Computed values

Task: estimate the r2SCAN+rVV10 result for NaOH·4H2O (C2).
Answer: energy of formation -1.17 eV per atom

Task: estimate the r2SCAN+U result for TiSnNbO6 (P-31c).
Answer: volume 11.5 Å³ per atom

Q: What does r²SCAN give for Sr6CuGa (Amm2)?
A: The nearest neighbours (Cu–Ga) is 2.40 Å, the nearest neighbours (Sr–Cu) is 3.16 Å, the nearest neighbours (Sr–Ga) is 3.23 Å and the nearest neighbours (Sr–Sr) is 4.18 Å.

Task: estimate the r2SCAN+U result for Na2MnF4 (Pbam).
Answer: energy of formation -2.97 eV per atom